First-principles data

Q: What does SevenNet-l3i5 (machine-learned potential) give for In(Cd) in wurtzite CdS (space group P6₃mc, no. 186) (sublattice concentration 1/18)?
A: The substitutional energy is 0.08 eV.

Task: estimate the r2SCAN result for As substituting for Fe in Co3NiFe8 (space group Pm-3m) (1 in 16) (remark: doubtful: it includes the strain energy of another functional's geometry).
Answer: substitutional energy -1.39 eV